Computed values

Mg4Rh7As6 [Im-3m, no. 229], Mn dopant on a Mg site (Mn_Mg), 1 of 8 replaced by GGA-PBEsol -> substitution energy 1.48 eV